formula; theory; remark; result
monoclinic AlGa3N4(010) [wurtzite (11-20)] covered by orthorhombic NiGe(001); r2SCAN+rVV10 with HSE06 band edges; this method failed a lab check: a barrier's change between two metals on one substrate; "ΦBn 1.64 eV; ΦBp 2.09 eV"
orthorhombic Ba3P4(010) covered by orthorhombic Cr3C2(001); r2SCAN+rVV10 with HSE06 band edges; this method failed a lab check: a barrier's change between two metals on one substrate; "ΦBn 0.13 eV; ΦBp 0.94 eV"
tetragonal HgCdTe2(100) [zincblende (110)] covered by hexagonal Zr5Si3(10-10); r2SCAN+rVV10 with HSE06 band edges; this method failed a lab check: a barrier's change between two metals on one substrate; "ΦBn -0.38 eV; ΦBp 0.81 eV"
Hf2Pd/N-terminated diamond(001) Schottky contact; r2SCAN with HSE06 band edges; this method failed its lab check; "ΦBn 3.72 eV; ΦBp 1.57 eV"
cubic AlP(110) covered by cubic TbHg(110); r2SCAN+rVV10 with HSE06 band edges; "this method failed a lab check: a barrier's change between two metals on one substrate; 4f levels left out"; "ΦBn 0.44 eV; ΦBp 1.82 eV"
Fm-3m Pd(111) on Aea2 Si2CN4(100); r2SCAN+rVV10 with HSE06 band edges; this method failed a lab check: a barrier's change between two metals on one substrate; "ΦBn 3.68 eV; ΦBp 2.09 eV"
orthorhombic Ag2SO4(011) covered by pyrite-type PdAs2(110); r2SCAN+rVV10 with HSE06 band edges; this method failed a lab check: a barrier's change between two metals on one substrate; "ΦBn 1.48 eV; ΦBp 1.68 eV"
P-6m2 NbN(10-10) on Pnma Li3PO4(101); r2SCAN+rVV10 with HSE06 band edges; this method failed a lab check: a barrier's change between two metals on one substrate; "ΦBn 4.81 eV; ΦBp 3.15 eV"
Fd-3m LaRu2(100) on P-421m BaTe3(001); r2SCAN+rVV10 with HSE06 band edges; this method failed a lab check: a barrier's change between two metals on one substrate; "ΦBn 0.46 eV; ΦBp 0.92 eV"
Ni(001) in contact with wurtzite-structured AlN(10−10); r2SCAN+rVV10 with HSE06 band edges; -; ΦBn 3.19 eV
a-Si0.6Ba0.4O1.6/GaN insulator-semiconductor interface; r2SCAN with hybrid band edges; "a learned potential made the glass; this method failed a lab check: barrier for electrons"; ΔEc (Si0.6Ba0.4O1.6 relative to GaN) 2.474 eV
Nb6C5 on InGaP2(001); r2SCAN with HSE06 band edges; this method failed its lab check; "ΦBn 0.59 eV; ΦBp 1.14 eV"
Mo/InGaP2(001) Schottky contact; r2SCAN with HSE06 band edges; "this method failed a lab check: a barrier's change between two contacts on one III–V crystal; this method failed a lab check: a barrier's change between two nitrides or other such compounds on Si or Ge"; "ΦBn 0.99 eV; ΦBp 0.74 eV"
Pm-3m TmIn3(100) on I41/a NbO2(101); r2SCAN+rVV10 with HSE06 band edges; "this method failed a lab check: a barrier's change between two metals on one substrate; 4f levels left out"; "ΦBn 0.37 eV; ΦBp 1.15 eV"
orthorhombic SrSi6N8(100) covered by tetragonal TiAlN2(001) [rock salt (100)]; r2SCAN+rVV10 with HSE06 band edges; this method failed a lab check: a barrier's change between two metals on one substrate; "ΦBn 1.80 eV; ΦBp 2.64 eV"
Li/BeTe(001) Schottky contact; r2SCAN with HSE06 band edges; "this method failed a lab check: a barrier's change between two contacts on one III–V crystal; this method failed a lab check: a barrier's change between two nitrides or other such compounds on Si or Ge"; "ΦBn 0.48 eV; ΦBp 1.93 eV"